Calculated properties

TaNb2Mo2W6 (space group Cm) / HSE06 (remark: doubtful: it includes the strain energy of another functional's geometry) / enthalpy of mixing ΔH_mix from the C2/m end members TaNb2W8 and TaNb2Mo8: -5.219 meV per atom